SnLa<sub>3</sub>BaSe<sub>3</sub> [Pm-3m], element: La
functional: r2SCAN+rVV10
principal component of the electric field gradient at the lanthanum nucleus: -11.13 10²¹ V/m²
asymmetry parameter of the electric field gradient at the lanthanum site: 0.00
C<sub>Q</sub>(¹³⁹La): 55.44 MHz
¹³⁹La ν<sub>NQR</sub> (highest transition): 11.88 MHz